First-principles data

Ni_6 cluster on the clean wurtzite ZnO(10-10) surface, lowest-energy structure lying parallel to the surface
functional: r²SCAN+rVV10
closest Ni···Ni contact within the cluster: 2.30 Å
shortest distance to a surface O atom: 1.86 Å
net Bader charge of the cluster: 0.73 e
Hirshfeld net spin population N↑ − N↓ of the cluster: 6.0 μB
E_adh, frozen free-cluster reference (positive = bound): 7.91 eV

cluster of 4 Ni atoms on a single layer of 1T-PtSe2, lowest-energy 3D or upright configuration
functional: r²SCAN+rVV10
closest Ni···Ni contact within the cluster: 2.27 Å
shortest distance to a surface Se atom: 2.31 Å
net Bader charge of the cluster: 0.84 e
Hirshfeld net spin population N↑ − N↓ of the cluster: 2.5 μB
E_adh, frozen free-cluster reference (positive = bound): 4.74 eV

Ni_3/β-Si3N4(10-10) with surface NH2 and NH densities of 4.5 and 4.5 nm⁻², respectively, lowest-energy structure lying parallel to the surface
functional: r²SCAN+rVV10
remark: may include a change of the surface itself; an atom lies within the surface; the flat form isn't level
closest Ni···Ni contact within the cluster: 2.28 Å
shortest distance to a surface N atom: 1.94 Å
net Bader charge of the cluster: 0.13 e
Hirshfeld net spin population N↑ − N↓ of the cluster: 2.0 μB
E_adh, frozen free-cluster reference (positive = bound): 3.65 eV

Ni 5-mer on Si(111) with a complete CH3 termination of one CH3 on every top Si atom, lowest-energy 3D or upright configuration
functional: r²SCAN+rVV10
remark: an atom lies within the surface; the lowest form lies wholly beneath the top layer
closest Ni···Ni contact within the cluster: 2.55 Å
shortest distance to a surface Si atom: 2.22 Å
net Bader charge of the cluster: -1.66 e
E_adh, frozen free-cluster reference (positive = bound): 15.93 eV